When Bi on Li's site in ferroelectric LiTaO3 (R3c) is calculated with DD-RSH-CAM (remark: this charge state isn't settled), the nearest-neighbour Bi–O distance, charge state +4 is 2.03 angstrom, the Bi dopant offset from the lattice site at q = +4 is 0.06 angstrom, the nearest-neighbour Bi–O distance, charge state +2 is 2.24 angstrom and the Bi dopant offset from the lattice site at q = +2 is 0.26 angstrom.